1. Si3N4 (amorphous, 4.3 NH2 + 4.3 NH per nm²), surface N atom (bonded to H and 2 Si, and to Al of the adsorbate; donating an H bond to N; 1.0 Å below the adsorbate-free surface's top heavy atom) beside intact adsorbed AlCl3, θ = 0.86 nm⁻²: r2SCAN+rVV10 (remark: one small patch, and a learned potential made the glass; the surface is metastable, as it has a lower form) r(N-H) 1.03 Å, shortest N-Si bond distance 1.84 Å, max. N-Si bond distance 1.85 Å, N(surface)-Al(adsorbate) bond distance 1.91 Å, d(H···N) of the donated H-bond 2.40 Å